hexagonal VSi2 (vanadium silicide) in P6_222, He bound to the V vacancy, He coordinated by 10 Si and 4 V | r2SCAN | shortest He-Si interatomic distance 2.45 Å | shortest He-V interatomic distance 3.11 Å | He offset from the closest perfect-lattice V position (a vacancy) 0.00 Å
orthorhombic RhSi (rhodium silicide) in Pnma, He bound to the Rh vacancy, He coordinated by 6 Si and 4 Rh | r2SCAN | shortest He-Si interatomic distance 2.38 Å | shortest He-Rh interatomic distance 2.81 Å | d(He–V_Rh) with the vacancy at the nearest ideal Rh site 0.14 Å